| Compound | Space group | Method | Result |
|---|---|---|---|
| K2LaReO6 | Fm-3m, no. 225 | r²SCAN | electrons per atom (filled shells, Re 5d) 3.7; band centre from the valence band top (filled shells, Re 5d) -4.64 eV; electrons per atom (filled shells, O 2p) 4.8; band centre from the valence band top (filled shells, O 2p) -1.94 eV |
| C10H18N2NiO8 | P21/c, no. 14 | r2SCAN+rVV10 | elastic constant (C46) 0.6 GPa |
| PrNbO4 | C2/c | r²SCAN | mean Bader charge (Pr) 2.31 e; mean Bader charge (Nb) 2.77 e; mean Bader charge (O) -1.27 e |
| Ca2Pd7ZnP3 | I-4m2, no. 119 | r²SCAN | resistivity times mean free path along worst axis 135 ×10⁻¹⁶ Ω m² |